Simulation summary

tetragonal Pb4C3Ge (P-4m2, no. 115), at 2 GPa; DFT (PBEsol) (remark: doubtful); density of states within about 0.2 eV of the Fermi energy 0.153 states/eV per atom
tetragonal AlIn2P2Sb (I4mm, no. 107); DFT-LDA; density of states within about 0.2 eV of the Fermi energy 0.330 states/eV per atom
tetragonal NiCo4Mn5 (P4/mmm, no. 123); DFT (PBE); density of states within about 0.2 eV of the Fermi energy 0.835 states/eV per atom; DOS spin polarization near EF 62.46 %; maximum local spin moment 3.056 μB
La2TiInO6 (P4/mmm); r2SCAN meta-GGA (remark: doubtful); density of states within about 0.2 eV of the Fermi energy 0.405 states/eV per atom
rhombohedral CoRu4 (R-3m, no. 166), (0001) in-plane biaxial strain of +1.2%; DFT (PBE); density of states within about 0.2 eV of the Fermi energy 1.321 states/eV per atom; DOS spin polarization near EF -8.00 %; maximum local spin moment 1.534 μB; strain energy Es 7.424 meV per atom; avg. in-plane stress (+ = tension) 7.130 GPa
AlZr2C MAX phase (P6_3/mmc, no. 194); DFT (PBEsol); density of states within about 0.2 eV of the Fermi energy 0.331 states/eV per atom
PtTe (R-3m), +2% biaxial strain in the (0001) plane, other dimensions held; r2SCAN+rVV10; density of states within about 0.2 eV of the Fermi energy 0.456 states/eV per atom; average Fermi velocity 8.325 10⁵ m/s
rhombohedral Sr3Ba3Cs2 (R3m, no. 160), -1% uniaxial deformation along [0001]; DFT (PBE); density of states within about 0.2 eV of the Fermi energy 1.670 states/eV per atom; strain energy Es 0.466 meV per atom; uniaxial tensile stress (negative in compression) -0.170 GPa
tetragonal FeS (P4/nmm, no. 129); DFT (PBEsol) (remark: not the ground state; doubtful: it relaxed to a cell whose proportions differ from the given one's by over 8%); density of states within about 0.2 eV of the Fermi energy 1.037 states/eV per atom; average Fermi velocity 2.684 10⁵ m/s; DOS spin polarization near EF -40.97 %; maximum local spin moment 1.160 μB [lab value: FeS (hexagonal): ordered moment = 4 μB (for Fe, neutron diffraction)]
hexagonal AuLuGe (P6_3mc, no. 186), +0.5% uniaxial deformation along [0001]; DFT (PBE) (remark: doubtful); density of states within about 0.2 eV of the Fermi energy 0.149 states/eV per atom
CoMnCSe (Pmn21), on the lattice of CoMnCTe; optB86b-vdW; density of states within about 0.2 eV of the Fermi energy 0.570 states/eV per atom; DOS spin polarization near EF -1.71 %; maximum local spin moment 2.567 μB
Li2AuSn (F-43m), at 5 GPa; r2SCAN meta-GGA; density of states within about 0.2 eV of the Fermi energy 0.229 states/eV per atom; average Fermi velocity 11.29 10⁵ m/s